Simulation summary

formula & space group & system & functional & average volume per atom [Å³ per atom] \\
\hline
YAgCs$_2$F$_6$ & Fm$\bar{3}$m & - & revTPSS & 19.9 \\
Hf2ZrTiO8 & I-42m & +1% biaxial strain in the (001) plane & PBE & 11.3 \\
AlScLu$_2$O$_6$ & R$\bar{3}$ & R-3 order with 36% unlike pairs & PBEsol & 11.7 \\
NbZrSr$_2$O$_6$ & P4/mmm & - & PBE & 14.0 \\
Cd$_2$SeS & P$\bar{4}$m2 & - & Stillinger-Weber (force field) & 26.2 \\
GaAlAsSb & R3m & +2% uniaxial strain along [0001] & LDA & 25.3 \\
Ge$_2$Sb$_2$SeTe$_4$ & Cm & - & PET-OMat-S (machine-learned potential) & 31.6 \\
Pb2HfTiO6 & P4/mmm & - & PBEsol & 13.0 \\